First-principles data

## SnIr$_{5}$VScB$_{2}$ (space group #26)
DFT-r2SCAN results
D$_{calc}$: 14.41 g/cm3
E$_{compound}$ − E$_{competing}$ phases: 116 meV per atom
energy of cohesion: 6.56 eV/atom
density of states at the Fermi energy: 0.21 per eV per atom